crystal; system; theory; force on SiH at 6.55 fs (positive back toward the surface) [eV/Å]; force on SiH at 13.41 fs (positive back toward the surface) [eV/Å]; force on SiH at 21.27 fs (positive back toward the surface) [eV/Å]; force on SiH at 29.22 fs (positive back toward the surface) [eV/Å]; force on SiH at 42.22 fs (positive back toward the surface) [eV/Å]; force on SiH at 55.64 fs (positive back toward the surface) [eV/Å]
H-passivated Si(110) (one H per top-layer Si); recoil ejection of SiH from the surface, single trajectory, recoil energy 10.53 eV, whole SiH group kicked along the outward surface normal, 3 Si–Si bonds to the surface, group's Si atom 1.22 Å below the topmost atom, 1.25 nm² cell, 0 K; r2SCAN molecular dynamics; 3.20; 4.27; 3.95; 3.39; 2.74; 1.58